Simulation summary

formula, system, method, remark, shortest Mo–Mo bond [Å], largest bond length d(Mo–Mo) [Å], bond length between surface Mo and adsorbate Cl [Å]
adsorbate-free Mo(110), "surface Mo atom (bonded to 10 Mo, and to Cl of the adsorbate; level with the adsorbate-free surface's top heavy atom; one of 6 alike) beside reacted SOCl2 (split into S (on Mo), O (on Mo) and 2 × Cl (on Mo)), coverage 0.89 per nm²", r2SCAN+rVV10, other products may be lower, 2.61, 3.17, 2.56